Simulation summary

amorphous ternary oxide containing gallium and zinc in a mole ratio of 1 to 1, O atom (bonded to 1 Ga and 3 Zn; 3.89 Å from the defect) at an O vacancy (charge +2; the missing O was bonded to 2 Ga and 1 Zn; nearest metals Ga at 2.0 Å, Ga at 2.1 Å, Zn at 2.5 Å, Ga at 3.3 Å and Ga at 3.4 Å) / HSE06 on r²SCAN geometries (remark: such values missed their lab check; a learned potential made the glass; the sign means little, as η is near 1) / ¹⁷O QCC (C_Q): -2.95 MHz
amorphous ternary oxide containing indium and zinc in a mole ratio of 5 to 1, O atom (bonded to 3 In and 1 Zn; 3.11 Å from the defect) at an O vacancy holding two H (charge +2; as one H on metal and a hydroxyl; the missing O was bonded to 3 In; nearest metals In at 1.9 Å, In at 2.2 Å, In at 2.7 Å, In at 3.1 Å and In at 3.3 Å) / LAK on r²SCAN geometries (remark: such values missed their lab check; a learned potential made the glass) / ¹⁷O QCC (C_Q): 2.07 MHz
amorphous ternary oxide containing gallium and zinc in a mole ratio of 5 to 1, O atom (bonded to 3 Ga; 3.02 Å from the defect) at an O vacancy holding one H (charge +1; as H on metal; the missing O was bonded to 2 Ga and 1 Zn; nearest metals Ga at 1.6 Å, Zn at 2.3 Å, Ga at 2.8 Å, Ga at 2.8 Å and Ga at 3.2 Å) / DFT-r2SCAN (remark: such values missed their lab check; a learned potential made the glass) / ¹⁷O QCC (C_Q): 6.34 MHz / electric-field-gradient (EFG) asymmetry η: 0.12
amorphous ternary oxide containing indium and gallium in a mole ratio of 3 to 1, O atom (bonded to 3 In and 1 Ga; 2.98 Å from the defect) at an O vacancy (charge 0; the missing O was bonded to 2 In and 2 Ga; nearest metals Ga at 1.5 Å, Ga at 1.7 Å, In at 2.5 Å, In at 2.7 Å and In at 3.6 Å) / LAK on r²SCAN geometries (remark: such values missed their lab check; a learned potential made the glass) / ¹⁷O QCC (C_Q): 1.86 MHz
amorphous ternary oxide containing indium and gallium in a mole ratio of 1 to 1, O atom (bonded to 2 In and 1 Ga; 3.33 Å from the defect) at an O vacancy (charge 0; the missing O was bonded to 1 In and 2 Ga; nearest metals Ga at 1.4 Å, In at 1.9 Å, Ga at 2.2 Å, In at 3.6 Å and Ga at 3.7 Å) / LAK on r²SCAN geometries (remark: such values missed their lab check; a learned potential made the glass) / ¹⁷O QCC (C_Q): 3.52 MHz
amorphous Ga-Zn oxide (Ga:Zn = 2:1), O atom (bonded to 1 Ga and 3 Zn; 3.26 Å from the defect) at interstitial H (charge -1; as a hydroxyl; nearest metals Ga at 2.4 Å, Zn at 2.5 Å, Ga at 2.7 Å, Zn at 2.8 Å and Ga at 2.9 Å) / HSE06 on r²SCAN geometries (remark: such values missed their lab check; a learned potential made the glass; metals trap two of the electrons; includes a lasting rearrangement of the glass; the sign means little, as η is near 1) / ¹⁷O QCC (C_Q): -2.11 MHz
amorphous ternary oxide containing indium and zinc in a mole ratio of 2 to 1, O atom (bonded to 3 In at 2.07 to 2.16 Å), defect-free, quenched sample 7 / r²SCAN with semicore states (remark: such values missed their lab check; a learned potential made the glass) / ¹⁷O QCC (C_Q): 3.43 MHz
amorphous In-Ga-Zn oxide (In:Ga:Zn = 1:3:6), O atom (bonded to 1 Ga and 2 Zn; 2.80 Å from the defect) at an O vacancy holding two H (charge 0; as two H on metals; the missing O was bonded to 4 Zn; nearest metals Zn at 1.8 Å, Zn at 2.1 Å, Zn at 2.4 Å, Zn at 2.8 Å and Ga at 3.4 Å) / HSE06 on r²SCAN geometries (remark: such values missed their lab check; a learned potential made the glass) / ¹⁷O QCC (C_Q): 3.47 MHz
amorphous ternary oxide containing indium and gallium in a mole ratio of 1 to 2, O atom (bonded to 1 In and 3 Ga at 1.93 to 2.15 Å), defect-free, quenched sample 4 / LAK on r²SCAN geometries (remark: such values missed their lab check; a learned potential made the glass) / ¹⁷O QCC (C_Q): 1.52 MHz
amorphous In-Ga-Zn oxide (In:Ga:Zn = 1:1:2), O atom (bonded to 2 In and 1 Zn at 1.91 to 2.05 Å), defect-free, quenched sample 8 / r²SCAN with semicore states (remark: such values missed their lab check; a learned potential made the glass) / ¹⁷O QCC (C_Q): 5.54 MHz
amorphous In-Zn oxide (In:Zn = 1:1), O atom (bonded to 1 In and 2 Zn at 1.89 to 2.11 Å), defect-free, quenched sample 7 / r²SCAN with semicore states (remark: such values missed their lab check; a learned potential made the glass) / ¹⁷O QCC (C_Q): -4.41 MHz
amorphous In-Ga-Zn-O (In:Ga:Zn = 1:4:1), O atom (bonded to 1 In and 2 Ga; 3.87 Å from the defect) at an O vacancy (charge +2; the missing O was bonded to 3 Ga; nearest metals Ga at 2.4 Å, Ga at 2.7 Å, Ga at 2.9 Å, Ga at 3.3 Å and Ga at 3.5 Å) / HSE06 on r²SCAN geometries (remark: such values missed their lab check; a learned potential made the glass) / ¹⁷O QCC (C_Q): 3.39 MHz
amorphous In-Ga-Zn-O (In:Ga:Zn = 3:1:1), O atom (bonded to 1 In and 2 Ga; 3.79 Å from the defect) at interstitial H (charge +1; as a hydroxyl; nearest metals Zn at 2.3 Å, Zn at 2.5 Å, In at 2.6 Å, In at 2.8 Å and In at 2.8 Å) / HSE06 on r²SCAN geometries (remark: such values missed their lab check; a learned potential made the glass; includes a lasting rearrangement of the glass) / ¹⁷O QCC (C_Q): 5.68 MHz
amorphous ternary oxide containing indium and gallium in a mole ratio of 1 to 5, O atom (bonded to 3 Ga; 2.93 Å from the defect) at interstitial H (charge -1; as H on metal; nearest metals Ga at 1.5 Å, In at 2.5 Å, Ga at 2.8 Å, Ga at 2.9 Å and Ga at 3.2 Å) / HSE06 on r²SCAN geometries (remark: such values missed their lab check; a learned potential made the glass; usually not the lowest form at this charge) / ¹⁷O QCC (C_Q): 4.31 MHz
amorphous In-Ga-Zn-O (In:Ga:Zn = 1:2:1), O atom (bonded to 1 In and 2 Ga at 1.82 to 2.21 Å), defect-free, quenched sample 6 / r²SCAN with semicore states (remark: such values missed their lab check; a learned potential made the glass) / ¹⁷O QCC (C_Q): 5.21 MHz
amorphous In-Ga-Zn-O (In:Ga:Zn = 1:3:2), O atom (bonded to 1 In and 3 Ga; 1.83 Å from the defect) at an O vacancy (charge +2; the missing O was bonded to 1 In and 2 Ga; nearest metals In at 2.2 Å, Ga at 2.4 Å, Ga at 2.8 Å, Ga at 2.9 Å and Zn at 3.0 Å) / DFT-r2SCAN (remark: such values missed their lab check; a learned potential made the glass) / ¹⁷O QCC (C_Q): 1.63 MHz / electric-field-gradient (EFG) asymmetry η: 0.46
amorphous In-Ga-Zn oxide (In:Ga:Zn = 5:1:6), O atom (bonded to 2 In and 2 Zn; 2.98 Å from the defect) at an O vacancy holding two H (charge +2; as one H on metal and a hydroxyl; the missing O was bonded to 4 Zn; nearest metals Zn at 1.9 Å, Zn at 1.9 Å, Zn at 2.0 Å, Zn at 2.0 Å and Ga at 3.6 Å) / HSE06 on r²SCAN geometries (remark: such values missed their lab check; a learned potential made the glass) / ¹⁷O QCC (C_Q): -2.00 MHz
amorphous ternary oxide containing indium and gallium in a mole ratio of 2 to 1, O atom (bonded to 1 In and 2 Ga; 3.01 Å from the defect) at interstitial H (charge +1; as a hydroxyl; nearest metals In at 2.5 Å, In at 2.6 Å, Ga at 2.6 Å, In at 3.0 Å and In at 3.3 Å) / DFT-r2SCAN (remark: such values missed their lab check; a learned potential made the glass) / ¹⁷O QCC (C_Q): 4.96 MHz / electric-field-gradient (EFG) asymmetry η: 0.46
amorphous ternary oxide containing gallium and zinc in a mole ratio of 1 to 5, O atom (neighbours Zn at 1.88 Å (which has 4 O), Zn at 1.95 Å (4 O), Zn at 1.99 Å (4 O), Zn at 2.02 Å (4 O); 2.68 Å from the defect) at an O vacancy with one H 2.3 Å away (charge -1; as H on metal; the missing O was bonded to 2 Ga and 1 Zn; the metals nearest to the vacant site are Ga at 1.6 Å, Ga at 1.8 Å, Zn at 2.5 Å, Zn at 2.9 Å and Zn at 3.3 Å) / DFT-r2SCAN (remark: such values missed their lab check; a learned potential made the glass; metals trap two of the electrons, and in HSE06 such forms are almost never as stable as charge +1) / ¹⁷O QCC (C_Q): 2.34 MHz / electric-field-gradient (EFG) asymmetry η: 0.52
a-InGaZnO4 (cooling rate 3 K/ps), O atom (bonded to 1 In and 3 Zn; 2.54 Å from the defect) at an O vacancy holding two H (charge 0; as two H on metals; the missing O was bonded to 2 In and 2 Zn; nearest metals In at 2.0 Å, Zn at 2.0 Å, Zn at 2.2 Å, In at 2.7 Å and Ga at 3.3 Å) / LAK on r²SCAN geometries (remark: such values missed their lab check; a learned potential made the glass) / ¹⁷O QCC (C_Q): -3.18 MHz
amorphous In-Ga-Zn-O (In:Ga:Zn = 10:1:1), O atom (bonded to 2 In and 1 Zn at 1.90 to 2.12 Å), defect-free, quenched sample 7 / r²SCAN with semicore states (remark: such values missed their lab check; a learned potential made the glass) / ¹⁷O QCC (C_Q): 4.17 MHz
amorphous In-Ga-Zn oxide (In:Ga:Zn = 2:1:2), O atom (bonded to 1 In, 1 Ga and 1 Zn; 3.97 Å from the defect) at an O vacancy holding one H (charge +1; as H on metal; the missing O was bonded to 1 In, 1 Ga and 1 Zn; nearest metals Ga at 1.9 Å, Zn at 2.2 Å, Zn at 2.7 Å, In at 3.0 Å and Ga at 3.7 Å) / LAK on r²SCAN geometries (remark: such values missed their lab check; a learned potential made the glass; the sign means little, as η is near 1) / ¹⁷O QCC (C_Q): -3.47 MHz
amorphous In-Ga-Zn-O (In:Ga:Zn = 5:1:3), O atom (bonded to 1 In, 1 Ga and 2 Zn; to 1 Ga and 2 Zn without the defect; 2.92 Å from the defect) at an O vacancy holding two H (charge +2; as one H on metal and a hydroxyl; the missing O was bonded to 2 In and 2 Zn; nearest metals In at 1.9 Å, Zn at 2.1 Å, Zn at 2.2 Å, In at 2.6 Å and Zn at 3.7 Å) / DFT-r2SCAN (remark: such values missed their lab check; a learned potential made the glass) / ¹⁷O QCC (C_Q): 3.78 MHz / electric-field-gradient (EFG) asymmetry η: 0.23
a-Ga2O3, O atom (bonded to 3 Ga; 3.42 Å from the defect) at an O vacancy (charge +2; the missing O was bonded to 3 Ga; nearest metals Ga at 1.9 Å, Ga at 2.2 Å, Ga at 2.9 Å, Ga at 3.0 Å and Ga at 3.2 Å) / HSE06 on r²SCAN geometries (remark: such values missed their lab check; a learned potential made the glass; includes a lasting rearrangement of the glass) / ¹⁷O QCC (C_Q): 6.28 MHz
amorphous In-Ga-Zn-O (In:Ga:Zn = 2:1:3), O atom (bonded to 1 In, 1 Ga and 2 Zn; 3.22 Å from the defect) at interstitial H (charge +1; as a hydroxyl; nearest metals Zn at 2.4 Å, Zn at 2.5 Å, In at 2.5 Å, Ga at 2.7 Å and In at 2.7 Å) / LAK on r²SCAN geometries (remark: such values missed their lab check; a learned potential made the glass; includes a lasting rearrangement of the glass) / ¹⁷O QCC (C_Q): -2.65 MHz
amorphous In-Ga-Zn oxide (In:Ga:Zn = 3:2:1), O atom (bonded to 4 In; 3.86 Å from the defect) at interstitial H (charge -1; as H on metal; nearest metals In at 1.8 Å, Ga at 1.9 Å, Ga at 2.3 Å, In at 2.6 Å and Ga at 3.7 Å) / LAK on r²SCAN geometries (remark: such values missed their lab check; a learned potential made the glass; usually not the lowest form at this charge; includes a lasting rearrangement of the glass) / ¹⁷O QCC (C_Q): 2.93 MHz
amorphous In-Ga-Zn-O (In:Ga:Zn = 4:1:1), O atom (bonded to 4 In; 2.84 Å from the defect) at interstitial H (charge +1; as a hydroxyl; nearest metals Zn at 2.4 Å, Ga at 2.5 Å, In at 2.6 Å, In at 2.8 Å and In at 2.9 Å) / HSE06 on r²SCAN geometries (remark: such values missed their lab check; a learned potential made the glass) / ¹⁷O QCC (C_Q): -1.22 MHz
amorphous In-Ga-Zn-O (In:Ga:Zn = 2:3:1), O atom (bonded to 1 In and 2 Ga; 3.09 Å from the defect) at an O vacancy holding one H (charge +1; as H on metal; the missing O was bonded to 3 In; nearest metals In at 2.0 Å, In at 2.1 Å, In at 2.4 Å, Ga at 3.1 Å and Zn at 3.3 Å) / HSE06 on r²SCAN geometries (remark: such values missed their lab check; a learned potential made the glass) / ¹⁷O QCC (C_Q): 6.11 MHz
amorphous Ga-Zn oxide (Ga:Zn = 1:2), O atom (bonded to 1 Ga and 2 Zn; 2.62 Å from the defect) at interstitial H (charge -1; as H on metal; nearest metals Ga at 1.7 Å, Zn at 1.7 Å, Ga at 2.6 Å, Zn at 2.9 Å and Zn at 3.3 Å) / LAK on r²SCAN geometries (remark: such values missed their lab check; a learned potential made the glass; usually not the lowest form at this charge) / ¹⁷O QCC (C_Q): 4.89 MHz
amorphous In-Zn oxide (In:Zn = 1:3), O atom (bonded to 2 In and 2 Zn; 3.88 Å from the defect) at an O vacancy (charge +2; the missing O was bonded to 1 In and 3 Zn; nearest metals Zn at 2.1 Å, Zn at 2.1 Å, In at 2.5 Å, Zn at 2.8 Å and In at 3.3 Å) / DFT-r2SCAN (remark: such values missed their lab check; a learned potential made the glass) / ¹⁷O QCC (C_Q): 0.77 MHz / electric-field-gradient (EFG) asymmetry η: 0.35